Simulation summary

zinc-blende indium phosphide, F substituting for P (FP), charge state +2, F relaxed off-center
functional: r2SCAN
remark: rough, as a distortion around the defect is nearly unstable
longitudinal force constant between F and each of the 2 nearest In atoms neighboring it or its starting site: 2.5 eV/Å²
F–In stretching force constant for the 3rd nearest In among the neighbors of F and of its initial site: -0.6 eV/Å²
k_stretch(F–In) for the 4th closest In to F among those adjacent to it or to its initial site: -0.5 eV/Å²